{"compound": "Ba₂LiB₅O₁₀", "space_group": "P2₁/m, No. 11", "method": "r2SCAN", "density [g/cm³]": 3.93, "energy above competing phases [meV/atom]": -27, "cohesive energy [eV/atom]": 6.46}
{"compound": "Cu₃Rb₃P₂", "space_group": "R3̄m, No. 166", "method": "r2SCAN", "density [g/cm³]": 4.11, "energy above competing phases [meV/atom]": -49, "cohesive energy [eV/atom]": 2.97}
{"compound": "GaTaO4", "space_group": "I41md", "method": "r2SCAN", "density [g/cm³]": 8.03, "cohesive energy [eV/atom]": 6.34}
{"compound": "Mn2TlAsTe", "space_group": "Cmcm", "method": "r2SCAN+rVV10", "density [g/cm³]": 6.74, "energy above competing phases [meV/atom]": 20, "cohesive energy [eV/atom]": 3.37}